First-principles data

compound & system & method & remark & log10 of the ratio of the uptake rate on W(110) to that on Si$_3$N$_4$ at 150 °C \\
\hline
W(110) (bare) against a-Si$_3$N$_4$ terminated by NH$_2$ at 4.3 per nm² and NH at 4.3 per nm² & initial uptake of tetrakis(tert-butoxo)hafnium after the inhibitor trimethoxy(propyl)silane (100 Pa; a layer with a one-molecule gap in each cell wherever it stays), precursor gas at 10 Pa & transition-state theory on optB88-vdW//r²SCAN+rVV10 (no better than guessing on published processes) & r2SCAN+rVV10 missed its lab check on sticking probabilities; first steps on ideal surfaces, not a film's selectivity; one patch of a glass that a learned potential made; the slab has a lower form; this approach missed its lab check on selectivity & -0.1 \\